Simulation summary

Compound	Space group	Method	Hole effective mass in the ab plane [m0]	Hole effective mass along the c axis [m0]
hexagonal Ba3Fe2TiO9	P6_3mc	r2SCAN+U	2.9	13